formula; system; method; calculated band gap [eV]
tetragonal lead titanate; +2.4% biaxial strain in the (100) plane, other dimensions held; GW (G₀W₀@LDA); 3.6